Computed values

| compound | symmetry | case | theory | remark | result |
|---|---|---|---|---|---|
| Zr4TiCrN6 | P3m1 | - | DFT (PBEsol) | - | a-axis lattice constant 3.157 Å; c lattice constant 15.00 Å |
| SrHN | I4mm | - | HSE06 hybrid DFT | - | a-axis lattice constant 3.780 Å; c lattice constant 5.996 Å; D_calc 3.978 g cm⁻³; mean NN distance 1.496 Å; shortest interatomic distance 1.029 Å |
| InGaTe3 | P1 | neutral tellurium monovacancy (next to 2 Ga and 1 In), 30-atom cell, chemical potentials of the pure elements | DFT-LDA | doubtful: it includes the strain energy of another functional's geometry | formation enthalpy 2.25 eV |
| C15 NbCo2 | Fd-3m | Rh substituting for Nb, 1 in 8 | r2SCAN meta-GGA | doubtful: the cells may be in different spin or electronic states, so their differences needn't come from the stated change | a-axis lattice constant 6.759 Å; ⟨d⟩ from the doped site to its 16 NNs 2.792 Å; ΔV_atom/V_atom 3.848 % |